DFT results

formula, symmetry, system, theory, result
ordered Hf0.5Zr0.5N, P4/mmm, -, G0W0 from r²SCAN, excited-electron lifetime at 2 eV from one-shot GW 7.5 fs; electron inelastic mean free path λ at 2 eV in the G0W0 approximation 6.8 nm; electron inelastic mean free path λ at 5 eV in the G0W0 approximation 1.3 nm; inelastic lifetime τ of 2 eV holes in the G0W0 approximation 7.0 fs; G0W0 hole inelastic mean free path at 2 eV 6.8 nm
LiScO2, Pnma, -, r²SCAN+rVV10, volume 10.0 Å^3/atom
Ti3SnO, Cmcm, -, "Ziman's formula (on r²SCAN's electron-phonon coupling, with PBEsol's spin-orbit correction)", temperature coefficient of resistivity (TCR) due to electron-phonon scattering at 300 K 0.377 % per K
dioxygen difluoride, C2, -, PBE0, magnetic moment 0.00 μB per atom
ordered MgSe0.75S0.25, R-3m, -, r²SCAN+rVV10, magnetic moment 0.00 μB per atom
MgTiB4, P6/mmm, spin-orbit: if heavy, r²SCAN, "ρ(300 K) for 8 nm × 8 nm wire (r2SCAN, SOC-corrected where applicable) 18.5 μΩ·cm"
BeAl3As3Te, Pmn2_1, (120) slab, r²SCAN, E_surf 0.54 J/m²
AgNiCoO4, P2/m, -, HSEsol, magnetic moment 0.00 μB per atom
Pm7Mn9O28, Cm, temperature: 300, r²SCAN+U, "Γ_4ph/Γ_total of heat-carrying phonons at 300 K (r2SCAN+U, BTE) 16.4 %; phonon mean free path at 50% cumulative lattice thermal conductivity at 300 K (BTE, r2SCAN+U) 24.2 nm"
Mg2Sb2Te5, P-3m1, (0001) surface, r²SCAN, E_vac − E_VBM 4.97 eV
TlBaLaSc2S6, Cc, -, r²SCAN, mass density 4.65 g/cm3; cohesive energy (E_coh) 5.15 eV/atom
ordered Cd0.2Zn0.8O, P-4m2, -, HSE06, mass density 5.93 g/cm3; energy above the convex hull of competing phases 28 meV/atom
SrLa3Te4, Pm-3m, -, r²SCAN, magnetic moment 0.00 μB per atom
SbAsTe3, Pnma, (001) slab, r²SCAN+rVV10, E_surf 0.19 J/m²
CrSbSiO6, P-31c, -, r²SCAN+U, mass density 5.81 g/cm3
Ti3O4, Pnma, -, r²SCAN+U, volume 9.5 Å^3/atom